formula; symmetry; theory; density of states N(E) averaged over approximately EF ± 0.2 eV [states/eV per atom]
Ta3V2Ni; Cmmm; WC; 1.159